Calculated properties

formula & symmetry & system & functional & remark & result \\
\hline
wurtzite gallium nitride & P6₃mc & beryllium-calcium pair (Be_Ga–Ca_Ga), overall spin moment 1 μB when the defect charge is -1, 0 μB when it is -2 & DD-r2SCAN & the pair isn't bound at some charges; such barriers missed their lab check, and real ones can be far lower & classical capture barrier from the configuration-coordinate curves (electron capture at charge -1) 0.59 eV; Marcus capture barrier (electron capture at charge -1) 0.61 eV; Marcus capture barrier (hole capture at charge -2) 0.37 eV \\
monoclinic hafnium oxide & P2₁/c & strontium-vacancy pair (Sr_Hf–V_O), O sublattice position coordinated by 3 Hf atoms, mean separation 2.08 Å, total spin magnetization 0 μB (charge state +2), 1 μB (charge state +1), metastable state of the +1 defect & HISS & one charge is never the lowest (negative U); from an extrapolated curve; such barriers missed their lab check, and real ones can be far lower & classical capture barrier from the configuration-coordinate curves (electron capture at charge +2) 0.10 eV \\